Calculated properties

compound	symmetry	method	reflectivity for light of wavelength 450 nm [%]	reflectivity for light of wavelength 550 nm [%]	reflectivity for light of wavelength 633 nm [%]	reflectivity for light of wavelength 650 nm [%]
monoclinic Zn₄Mg₅Sr₂	C2/m, No. 12	r²SCAN	65	71	72	71